DFT results

cyclo[C(CHCH)CHCHCHCHCH](ads) + O(ads) → cyclo[C(CHC)CHCHCHCHCH](ads) + OH(ads) on Ru(10-15) / r2SCAN+rVV10//rev-vdW-DF2 (remark: the same calculation in rev-vdW-DF2 missed its lab check) / E_a relative to separately adsorbed reactants 1.29 eV
reaction step from Zn(C2H5)2F* and MoF4* to Mo(C2H5)F4* and Zn(C2H5)F* on the Mo(110) facet / r2SCAN+rVV10//rev-vdW-DF2 (remark: the same calculation in rev-vdW-DF2 missed its lab check; a bond is so stretched that an adsorbate may be little more than its pieces; the barrier may be far too high, as the path may not begin at the reactant's lowest pose; only an estimate, as no saddle converged) / E_a relative to separately adsorbed reactants 1.15 eV
*CH2C(O)O + *O → *CHC(O)O + *OH on Ir(211) / rev-vdW-DF2 (remark: this method missed its lab check) / E_a relative to separately adsorbed reactants 1.73 eV